Simulation summary

| crystal | symmetry | case | functional | remark | WF [eV] |
|---|---|---|---|---|---|
| (100) monoclinic IrRh$_{2}$Co$_{4}$ surface | C2/m, monoclinic | slab thickness = 4.2 Å | HSE06 | - | 4.39 |
| V6Mo | - | (100) film, about 9 Å thick ({332} on the underlying cubic axes) | r2SCAN | - | 3.92 |
| Y5GaAl4 | P4/mmm | (110) surface, 7.5 Å film | r2SCAN | - | 3.69 |
| (001) orthorhombic Ir$_{2}$Si surface | Pnma, orthorhombic | slab thickness = 15.3 Å | r2SCAN | - | 5.06 |
| HfZrS2Te2 | P2/m | sheet, 2 layers | r²SCAN+D3(BJ) | - | 5.11 |
| (110) orthorhombic Ti$_{3}$Ge surface | Cmcm, orthorhombic | slab thickness = 10.0 Å | MVS | - | 3.55 |
| TiV$_{2}$Mo | - | (110) film, around 9 angstroms thick, outermost titanium swapped out for zirconium | HSE06 | - | 4.29 |
| MgAgCu2 | I4/mmm | (100) surface, 9.6 Å film | LDA | doubtful: the k-mesh, or the interpolation on it, may be too coarse | 3.85 |
| (110) tetragonal VPd$_{3}$Cu$_{2}$ surface | P4/mmm, tetragonal | slab thickness = 11.6 Å | r2SCAN | - | 4.76 |
| (10$\bar{1}$0) hexagonal Sc$_{6}$IrSb$_{2}$ surface | P$\bar{6}$2m, hexagonal | slab thickness = 13.2 Å | r²SCAN+SOC | - | 3.24 |
| (11$\bar{2}$0) trigonal Rh$_{3}$NiAl$_{6}$ surface | P3m1, trigonal | slab thickness = 6.2 Å | WC | - | 4.52 |
| (110) monoclinic Au$_{8}$Ga$_{2}$Sb surface | C2/m, monoclinic | slab thickness = 11.2 Å | r2SCAN | doubtful: the cells may differ in a second way, such as a distortion that only some of them made, so their differences needn't come from the stated change | 4.74 |
| Ir2AuZn3 | P4/mmm | (110) surface, 6.5 Å film | r2SCAN | - | 4.97 |
| Pd3AuSb8 | R-3 | (0001) surface, 11.3 Å film | HSE06 | - | 4.43 |
| Sr$_{3}$CaZn$_{2}$ | - | (110) film, roughly 8 angstroms thick | r2SCAN | - | 2.73 |
| (11$\bar{2}$0) rhombohedral TiCoAl$_{2}$ surface | R$\bar{3}$m, rhombohedral | slab thickness = 8.3 Å | r²SCAN+rVV10 | - | 3.80 |